Calculated properties

crystal, symmetry, case, functional, result
LaPdAuSn2 (100), No. 129, 6.9-Å-thick slab, HSE06, N(E) within ~0.2 eV of EF 0.556 states/eV per atom
Ta4WC5, No. 12, -, vdW-DF-cx, N(E) within ~0.2 eV of EF 0.327 states/eV per atom
Hf2CrN3, Immm, "(001) surface, 9.2 Å film", r²SCAN, N(E) within ~0.2 eV of EF 0.260 states/eV per atom; spin polarisation near the Fermi level 17.55 %; highest spin magnetic moment among all atomic sites 2.572 μ_B
W6Ag (11-20), No. 148, 11.9-Å-thick slab, HSE06, N(E) within ~0.2 eV of EF 0.565 states/eV per atom
MgIrO4, P21/c, "(001) surface, 10.0 Å film", PBEsol, N(E) within ~0.2 eV of EF 0.731 states/eV per atom
MoPd3 (100), No. 139, 5.7-Å-thick slab, PBEsol, N(E) within ~0.2 eV of EF 1.248 states/eV per atom
Hf3Fe2In (101), No. 123, 11.7-Å-thick slab, vdW-DF-cx, N(E) within ~0.2 eV of EF 0.848 states/eV per atom
Ta8Nb3 (110), No. 12, 8.9-Å-thick slab, PBEsol, N(E) within ~0.2 eV of EF 1.172 states/eV per atom
MnFe4PtNi2, No. 8, -, PBEsol, N(E) within ~0.2 eV of EF 0.996 states/eV per atom; spin polarisation near the Fermi level -43.25 %; modulus of rigidity (Hill average) 58.19 GPa; Young's modulus (Voigt–Reuss–Hill average) 157.9 GPa; highest spin magnetic moment among all atomic sites 3.065 μ_B; νH 0.357
Au4Si, I-42m, "(110) surface, 8.0 Å film", HSEsol, N(E) within ~0.2 eV of EF 0.092 states/eV per atom
HgBi2 (0001), No. 164, 10.7-Å-thick slab, PBEsol, N(E) within ~0.2 eV of EF 0.824 states/eV per atom
In5N2PAs2, No. 160, -, LDA, N(E) within ~0.2 eV of EF 0.088 states/eV per atom